Compound  System  Functional  Internuclear separation R(Ag–Br) [Å]
gaseous AgBr⁻  doublet, anion of: silver monobromide  ωB97X-D3(BJ)  2.579